DFT results

compound	case	theory	CQ(⁶⁹Ga) [MHz]	net unpaired spin inside the atomic Voronoi polyhedron [electrons]
wurtzite gallium nitride	Ga-site Al complexed with Ga-site Li, charge 0, spin 1, about C1 symmetry, nucleus: Ga with 4 N at 1.92 to 1.94 Å, 1.94 Å from the atom with the most spin	r²SCAN on HSE06 geometries	11.2	-0.006
monoclinic gallium oxide	Ga-site Zn complexed with Ga-site Zr, charge +1, spin 1/2, on the Ga site with 4 O at a mean 1.84 Å and the Ga site with 6 O at a mean 2.00 Å, about C1 symmetry, nucleus: Ga with 4 O at 1.83 to 1.88 Å, 3.25 Å from the atom with the most spin	PBEsol on HSE06 geometries	19.8	-0.001